First-principles data

| Crystal | System | Theory | Remark | Result |
|---|---|---|---|---|
| substitutional Mn on Ni sites at the (011) twin boundary of MnP-type NiSi | substitutional at the most open Ni site, one solute per 0.66 nm² | r2SCAN | not checked against measurements | segregation energy relative to a substitutional site in bulk NiSi (negative = favorable segregation) 0.00 eV |
| S substituting for Ni at the coincidence interface of Pnma NiSi(010) with two sheets of graphene | substituting for Ni 1.2 Å from the interface plane, one solute atom per 1.13 nm², matched at 4:21 surface cells, rotated by 12.6°, graphene strained by 2.4% and 1% | r²SCAN+rVV10 | not checked against measurements; an idealized interface, with no sites tried inside the graphene; the solute relaxes over 1 Å off that site | segregation energy relative to a substitutional site in bulk NiSi (negative = favorable segregation) -3.71 eV |
| Si substituting for Ni at the coincidence interface of Pnma NiSi(010) with Ta-terminated WC-type TaN(0001) | 1 antisite/1.42 nm², 5:19 surface-cell match, twist angle 7.4°, strain in TaN of 3.5% and -3% | PBEsol | not checked against measurements; an idealized interface, with no sites tried inside the TaN | min E_seg vs. substitutional solute in bulk NiSi (E_seg < 0: segregation favored) -2.36 eV |